Within TASK, substitutional N on the O site near the a-SiO2/a-InGaZnO4 interface, model 2 (3.5 Å into the amorphous InGaZnO4 from interface 1) (remark: one site in one model; a metastable level in HSE06; includes a wider rearrangement of the stack; an unsure charge correction; the same calculation in HSE06 missed its lab check) is found to have a (+3/+1) charge transition level above the VBM of amorphous InGaZnO4 of 1.46 eV.